Simulation summary

When the gas-phase dissociative electron attachment e⁻ + H2SO4 → SO2(OH) + OH⁻ (parent molecule: sulfuric acid) is calculated with PBE0-D3(BJ)//ωB97X-D3(BJ) (remark: not checked against measurements), the thermochemical threshold at 0 K is 2.16 eV.

We ran ωB97M-V//ωB97X-D3(BJ) on the F-loss channel forming CoF$_3$⁻ in DEA to gaseous CoF$_4$ (remark: not checked against measurements) and found that its thermochemical threshold at 0 K is -2.35 eV.

We ran PBE0-D3(BJ)//ωB97X-D3(BJ) on the gas-phase dissociative electron attachment e⁻ + ZnEt(OSiH3) → ZnEt⁻ + SiH3O (remark: not checked against measurements) and found that its thermochemical threshold at 0 K is 3.72 eV.

When the gas-phase dissociative electron attachment e⁻ + MoCp2(NH2) → MoCp2 + NH2⁻ is calculated with B2GP-PLYP-D3(BJ)//ωB97X-D3(BJ) (remark: not checked against measurements), the thermochemical threshold at 0 K is 1.82 eV.

We ran B2GP-PLYP-D3(BJ)//ωB97X-D3(BJ) on the reaction AsH$_2$Cl(g) + e⁻ → AsH$_2$⁺(g) + Cl⁻(g) + e⁻ (remark: not checked against measurements) and found that its thermochemical threshold at 0 K is 8.90 eV.

We ran B2GP-PLYP-D3(BJ)//ωB97X-D3(BJ) on the loss of Cl⁻ from BOCl on gas-phase electron attachment to leave neutral BO (remark: not checked against measurements) and found that its thermochemical threshold at 0 K is 1.59 eV.

We ran CCSD(T)//ωB97X-D3(BJ) on the gas-phase dissociative ionization e⁻ + Bi(OtBu) → Bi⁺ + OtBu + 2 e⁻ (remark: not checked against measurements; an atom's spin-orbit lowering may be too small) and found that its thermochemical threshold at 0 K is 9.57 eV.

When the gas-phase dissociative electron attachment e⁻ + SiH3(OSiMe3) → SiH2(OSiMe3) + H⁻ is calculated with ωB97M-V//ωB97X-D3(BJ) (remark: not checked against measurements), the thermochemical threshold at 0 K is 3.20 eV.

When the gas-phase dissociative electron attachment e⁻ + Ru(allyl)(CO) → Ru(CO) + allyl⁻ is calculated with ωB97M-V//ωB97X-D3(BJ) (remark: not checked against measurements), the thermochemical threshold at 0 K is 2.36 eV.

When the reaction BCl(NH$_2$)$_2$(g) + e⁻ → B(NH$_2$)$_2$⁺(g) + Cl⁻(g) + e⁻ is calculated with r2SCAN-D4//ωB97X-D3(BJ) (remark: not checked against measurements), the thermochemical threshold at 0 K is 7.55 eV.

When the reaction HfF$_2$Cl(g) + e⁻ → HfFCl⁺(g) + F⁻(g) + e⁻ is calculated with B2GP-PLYP-D3(BJ)//ωB97X-D3(BJ) (remark: not checked against measurements), the thermochemical threshold at 0 K is 10.98 eV.

When e + MnO(OH)$_2$ → OH + MnO(OH)+ + 2e (dissociative ionization, gas phase) is calculated with ωB97M-V//ωB97X-D3(BJ) (remark: not checked against measurements; spin-contaminated), the thermochemical threshold at 0 K is 12.60 eV.

When the gas-phase dissociative ionization e⁻ + SnMe3(OCH2CF3) → SnMe3 + OCH2CF3⁺ (rearranged) + 2 e⁻ is calculated with ωB97M-V//ωB97X-D3(BJ) (remark: not checked against measurements), the thermochemical threshold at 0 K is 11.55 eV.

We ran CCSD(T)//ωB97X-D3(BJ) on the gas-phase dissociative ionization e⁻ + BH(NHMe)2 → BH(NHMe) + NHMe⁺ (rearranged) + 2 e⁻ (remark: not checked against measurements) and found that its thermochemical threshold at 0 K is 11.19 eV.

When e + MnBr(CO)$_5$ → CO + MnBr(CO)$_4$+ + 2e (dissociative ionization, gas phase) is calculated with PBE0-D3(BJ)//ωB97X-D3(BJ) (remark: not checked against measurements), the thermochemical threshold at 0 K is 9.18 eV.

We ran B2GP-PLYP-D3(BJ)//ωB97X-D3(BJ) on the reaction CHF$_2$CHF(g) + e⁻ → C$_2$HF$_3$⁺(g) + H⁻(g) + e⁻ (parent molecule: 1,2,2-trifluoroethyl radical) (remark: not checked against measurements) and found that its thermochemical threshold at 0 K is 11.24 eV.